Formula	Space group	Method	Result
Hf3NbFe4	P4/mmm	DFT (PBEsol)	calculated density 12.15 g cm⁻³; avg. NN distance rNN 2.651 angstrom; a-axis lattice constant 3.073 angstrom; length of lattice vector c 12.32 angstrom; Nb-site bond length averaged over the 8 nearest neighbours 2.619 angstrom
Ta2SnS4Se2	P3m1	rev-vdW-DF2	E_form -0.74 eV/atom